{"compound": "Mg2PtAg", "space_group": "Cmmm", "method": "GGA-PBEsol", "remark": "doubtful: it relaxed to a cell whose proportions differ from the given one's by over 8%", "bulk modulus B0 [GPa]": 102}
{"compound": "ZrAg5Sb", "space_group": "P4/mmm", "method": "HSE06 hybrid DFT", "V/N [Å³/atom]": 21}
{"compound": "Ca4AuGa", "space_group": "P4/mmm", "system": "keeping the Sr4AuGa lattice", "method": "GGA-PBEsol", "electrical resistivity at 300 K [μΩ cm]": 34}
{"compound": "ordered Hf0.5Ti0.5S2", "space_group": "C2/c", "method": "r2SCAN+rVV10", "mh* (harmonic average over directions) [m_0]": 0.647}
{"compound": "In4NAs3", "space_group": "Amm2", "method": "DFT-LDA", "density of states within about 0.2 eV of the Fermi energy [states/eV per atom]": 0.166}
{"compound": "Ti4PtLi", "space_group": "P4/mmm", "method": "PET-OMat-S (machine-learned potential)", "formation energy per atom [eV atom⁻¹]": -0.2}
{"compound": "Al3B2As5", "space_group": "Imm2", "system": "biaxial ε∥ = +1.5%, (100) plane", "method": "r2SCAN meta-GGA", "remark": "without LO-TO splitting", "highest Γ-point phonon frequency [cm⁻¹]": 583}
{"compound": "SrCaTe2", "space_group": "R-3m", "method": "r2SCAN meta-GGA", "density [g cm⁻³]": 4.525, "mean nearest-neighbour distance [Å]": 3.249, "length of lattice vector a [Å]": 4.630, "lattice parameter c [Å]": 22.70, "minimum Ca–neighbor distance d_min [Å]": 3.221}
{"compound": "ordered Si0.1Ge0.9", "space_group": "I-4m2", "system": "-0.8% uniaxial strain parallel to [110]", "method": "Tersoff (force field)", "frequency of the lowest Γ-point optical mode (negative values denote imaginary frequencies) [cm⁻¹]": 81.38}
{"compound": "BaZnCuSi", "space_group": "R3m", "method": "PET-MAD-S 1.6 (machine-learned potential)", "Voigt–Reuss–Hill shear modulus [GPa]": 37.03, "Hill-averaged Young's modulus [GPa]": 91.77, "elastic stiffness coefficient c11 [GPa]": 129.9, "elastic stiffness coefficient c12 [GPa]": 43.56, "elastic stiffness coefficient c13 [GPa]": 21.69, "elastic stiffness coefficient c33 [GPa]": 102.3}
{"compound": "N", "space_group": "C2/c", "system": "at 4 GPa", "method": "r2SCAN+D3(BJ)", "frequency of the lowest Γ-point optical mode (negative values denote imaginary frequencies) [cm⁻¹]": 105.2}
{"compound": "ordered TiS0.5Se0.5Te", "space_group": "Pm", "system": "keeping the Hf2SSeTe2 lattice", "method": "PBEsol+DMFT", "calculated bandgap [eV]": 0.0}
{"compound": "BeCdZn2S4", "space_group": "R3m", "method": "DSH", "calculated bandgap [eV]": 3.4}
{"compound": "Ti2WZn", "space_group": "Fm-3m", "method": "GGA-PBEsol", "frequency of the lowest Γ-point optical mode (negative values denote imaginary frequencies) [cm⁻¹]": 157.1, "total EPC strength λ": 0.810, "conduction-electron mean free path at 300 K [nm]": 2.622}
{"compound": "ordered SnTe0.5S1.5", "space_group": "R-3m", "method": "HSE06 hybrid DFT", "formation energy per atom [eV atom⁻¹]": -0.3}
{"compound": "BaCaPtAl", "space_group": "R3m", "method": "mBEEF", "density of states within about 0.2 eV of the Fermi energy [states/eV per atom]": 0.955, "avg. Fermi velocity vF [10⁵ m/s]": 3.363}